{"compound": "Mg3CdH6F2", "space_group": "Amm2", "method": "SevenNet-0 (machine-learned potential)", "ΔH_f [eV per atom]": -0.80}
{"compound": "Y2InAlO6", "space_group": "R3", "method": "PBEsol", "ΔH_f [eV per atom]": -2.99}
{"compound": "GeSi3C3Sn", "space_group": "P3m1", "method": "PBE+D3", "remark": "doubtful: it includes the strain energy of another functional's geometry", "ΔH_f [eV per atom]": 0.46}
{"compound": "Y2ScGaN4", "space_group": "C2/m", "method": "PET-OMat-S (machine-learned potential)", "ΔH_f [eV per atom]": -1.29}